Within r²SCAN, Cu2NiPt (I4/mmm, #139) is found to have a D(E) averaged from about 0.4 eV below to about 0.4 eV above EF of 1.237 states/eV per atom.
Within PBEsol, Sc-site Ta (Ta(Sc)) (next to 6 S) in Sc3GeS2 (P-3m1, #164) (16.7% Ta doping) is found to have a D(E) averaged from about 0.4 eV below to about 0.4 eV above EF of 0.506 states/eV per atom.
A neutral Ti-on-Ge antisite in Ti6PtGe2 (P-62m) (27-atom cell) was studied in BEEF-vdW, where its D(E) averaged from about 0.4 eV below to about 0.4 eV above EF equals 1.079 states/eV per atom.
Within PBEsol, InAu5Y4 (P4/mmm, #123) is found to have a D(E) averaged from about 0.4 eV below to about 0.4 eV above EF of 0.623 states/eV per atom.
Within r²SCAN+rVV10, L10 IrNb is found to have a D(E) averaged from about 0.4 eV below to about 0.4 eV above EF of 0.773 states/eV per atom.
Within PBEsol, a neutral H interstitial (H(i)) in AgPtF6 (R-3, #148) (32 atoms/cell) is found to have a D(E) averaged from about 0.4 eV below to about 0.4 eV above EF of 0.644 states/eV per atom.
Within HSE06, a neutral La-on-Al antisite in Ca2LaAlN (P4/mmm) (30-atom cell) is found to have a D(E) averaged from about 0.4 eV below to about 0.4 eV above EF of 0.452 states/eV per atom.
Within r²SCAN+rVV10, Zr substituting for Ti in TiTaCo3Cu (R3m) (1 in 4) is found to have a D(E) averaged from about 0.4 eV below to about 0.4 eV above EF of 1.201 states/eV per atom.